Computed values

[HISS] near-interface Zn_Hf in an a-HfO2/a-InGaZn4O7 stack, 4.7 Å into the amorphous HfO2 from interface 1, at a site bonded to 7 O, Fermi level at the VBM of amorphous InGaZn4O7, against hcp Zn and hcp Hf (remark: one site in one model; a hybrid's energy for a metal is a doubtful reference; not checked against measurements): formation energy (charge 0) = 9.10 eV